{"formula": "Y4SnC2Bi", "sg": "P-6m2", "case": "(11-20) surface, 9.0 Å film", "xc": "r2SCAN+D3(BJ)-ATM", "remark": "doubtful: it includes the strain energy of another functional's geometry", "surface energy σ [J m-2]": 1.35}
{"formula": "MgPb2Sn2S5", "sg": "R3m", "case": "Se atom occupying a S lattice site (site 3 of 5), 1 out of 15", "xc": "PET-MAD-S 1.6 (machine-learned potential)", "substitutional energy [eV]": 0.17}
{"formula": "Ti2NbMoSe8", "sg": "Cm", "case": "neutral Se vacancy (site 6 of 8), 24 atoms/cell", "xc": "rVV10", "remark": "doubtful: it relaxed to a cell whose proportions differ from the given one's by over 8%", "density of states within about 0.4 eV of the Fermi energy [states/eV per atom]": 0.523, "spin polarisation of the electronic states near the Fermi level [%]": 10.12, "total spin magnetic moment of the cell [μ_B]": 2.162, "highest spin moment of any atom [μ_B]": 0.453}
{"formula": "NbMoSi", "sg": "Pnma", "xc": "HSE12s", "density of states within about 0.4 eV of the Fermi energy [states/eV per atom]": 0.549}
{"formula": "hexagonal-diamond Ge", "sg": "P63/mmc", "xc": "HSE06", "calculated largest Eg near the Fermi energy [eV]": 0.403, "calculated HOMO-LUMO gap [eV]": 0.403}
{"formula": "HfTa5Mo6", "sg": "Immm", "case": "(001) surface, 6.8 Å film", "xc": "PET-MAD-S 1.6 (machine-learned potential)", "surface energy σ [J m-2]": 2.96}
{"formula": "LaCoO3", "sg": "Pnma", "case": "(001) slab, 8.1-Å-thick slab", "xc": "r2SCAN", "density of states within about 0.2 eV of the Fermi energy [states/eV per atom]": 0.227, "spin polarisation of the electronic states near the Fermi level [%]": -58.86, "highest spin moment of any atom [μ_B]": 2.203}
{"formula": "FeCo2Ni", "sg": "P4mm", "xc": "PBEsol+SOC", "density of states within about 0.2 eV of the Fermi energy [states/eV per atom]": 0.849, "highest spin moment of any atom [μ_B]": 2.477, "largest absolute orbital contribution to an atom's magnetic moment [μ_B]": 0.074}
{"formula": "KNaO", "sg": "Cmmm", "xc": "DD-RSH-CAM", "calculated VBM–CBM gap [eV]": 3.31}
{"formula": "Al2PSb", "sg": "R3m", "case": "(11-20) slab, 10.3-Å-thick slab", "xc": "r2SCAN", "VBM depth below vacuum [eV]": 5.20}
{"formula": "Pd2NiTe4", "sg": "C2/m", "xc": "PBEsol", "density of states within about 0.4 eV of the Fermi energy [states/eV per atom]": 0.552}
{"formula": "Hf8C2N3", "sg": "C2/m", "case": "neutral N vacancy (site 1 of 2), supercell size: 26 atoms, reference: pure elements", "xc": "LDA", "remark": "doubtful: it includes the strain energy of another functional's geometry", "formation enthalpy [eV]": 4.75}
{"formula": "Y2AuZn", "sg": "P4/mmm", "case": "Pd substituting for Au, 1 in 8", "xc": "r2SCAN+SOC", "density of states within about 0.4 eV of the Fermi energy [states/eV per atom]": 0.585}
{"formula": "ZrTi5C6", "sg": "P-3m1", "case": "N atom occupying a C lattice site (site 1 of 3), 1 out of 24", "xc": "r2SCAN", "substitutional energy [eV]": -2.33}
{"formula": "orthorhombic BaCu2S2", "case": "(001) slab, 20.4-Å-thick slab", "xc": "r2SCAN", "electron affinity (EA) [eV]": 1.66}
{"formula": "Ca2Rh3AlSi4", "sg": "P-4m2", "case": "neutral Si vacancy (site 2 of 3), supercell size: 30 atoms, reference: pure elements", "xc": "HSE06", "remark": "doubtful: it includes the strain energy of another functional's geometry", "formation enthalpy [eV]": 1.67}
{"formula": "K3WS4", "sg": "I-43m", "case": "(001) surface, 19.0 Å film", "xc": "PBEsol", "remark": "doubtful", "density of states within about 0.2 eV of the Fermi energy [states/eV per atom]": 0.678}
{"formula": "Sr2TlSbO6", "sg": "R-3", "case": "Ge atom occupying a Tl lattice site, 1 out of 4", "xc": "r2SCAN+rVV10", "substitutional energy [eV]": -1.84}
{"formula": "stannite Cu2CdSiTe4", "sg": "I-42m", "case": "As atom occupying a Cd lattice site, 1 out of 4", "xc": "PBEsol+D3(BJ)", "remark": "doubtful: it includes the strain energy of another functional's geometry", "substitutional energy [eV]": 1.88}
{"formula": "Li2TlCl3", "case": "(010) film, about 8 Å thick (on the ordered crystal's own axes), with In for the outermost Tl", "xc": "TASK", "electron affinity (EA) [eV]": 1.91}
{"formula": "Y12Pb2As7Sb7", "sg": "P-1", "case": "short dopant–dopant distance", "xc": "r2SCAN+SOC", "remark": "doubtful: it includes the strain energy of another functional's geometry", "defect pairing energy (negative when pairing is favourable) [eV]": -0.044}
{"formula": "NbMoO4", "sg": "I-4m2", "case": "(100) slab, 4.0-Å-thick slab", "xc": "r2SCAN", "surface energy σ [J m-2]": 1.07}
{"formula": "Zr2VN3", "sg": "Immm", "case": "(010) slab, 8.9-Å-thick slab", "xc": "PBEsol", "density of states within about 0.2 eV of the Fermi energy [states/eV per atom]": 0.545}
{"formula": "MgGa2GeO6", "sg": "C2/c", "case": "(110) slab, 12.9-Å-thick slab", "xc": "HSE06", "calculated VBM–CBM gap [eV]": 4.11}